Task: estimate the MACE-MPA-0 (machine-learned potential) result for ordered Cd0.5Zn0.5O [Pmn2_1].
Answer: ΔE_f -1.3 eV per atom

Q: What does WC give for HfTaB2 [P4/mmm] (in the HfTaC2 lattice)?
A: The DOS within ~0.2 eV of E_F is 0.284 states/eV per atom and the Fermi-surface average of v_F is 8.272 10⁵ m/s.

Task: estimate the SevenNet-l3i5 (machine-learned potential) result for Sn3PbSeS3 [Pm-3m].
Answer: average volume per atom 26 Å³ per atom

Task: estimate the GGA-PBE result for FeMnCuNi [Pmmm] (remark: not the ground state).
Answer: net spin moment 1.6 μ_B/atom

Q: What does r²SCAN give for SnSb [P4/mmm] (+1.5% uniaxial strain along [110], other dimensions held) (remark: doubtful)?
A: The Fermi-surface average of v_F is 11.98 10⁵ m/s and the strain energy is 1.820 meV/atom.

Q: What does GGA-PBE give for antifluorite Li2Te [Fm-3m] (at 1.5 GPa)?
A: The electron effective mass is 0.35 mₑ.

Q: What does GGA-PBEsol give for GaVC2 [Cm] ((001) in-plane biaxial strain of +4.5%)?
A: The lattice constant a is 27.12 angstrom, the unit-cell edge length b is 3.426 angstrom, the cell parameter along the c axis is 5.334 angstrom, the crystal density is 4.860 g/cm3, the ⟨d_NN⟩ is 1.920 angstrom and the d_min(Ga–first shell) is 2.018 angstrom.

Task: estimate the GGA-PBE result for BiF3 [Fm-3m].
Answer: lowest optical-branch frequency at the BZ center (negative for an imaginary mode) -141.0 cm⁻¹

Q: What does SevenNet-l3i5 (machine-learned potential) give for ordered Mg0.5Zn0.5O [Pmn2_1] ((001) in-plane biaxial strain of -1%)?
A: The average volume per atom is 13 Å³ per atom.

Task: estimate the GGA-PBEsol result for ordered PbZr0.5Ti0.5O3 [Amm2].
Answer: average volume per atom 14 Å³ per atom

Task: estimate the GGA-PBEsol result for ordered W0.5Mo0.5O3 [Cmcm] (remark: doubtful).
Answer: d_min(Mo–first shell) 1.715 angstrom

Task: estimate the GGA-PBE result for SnZn2Te3 [I4/mmm].
Answer: average volume per atom 27 Å³ per atom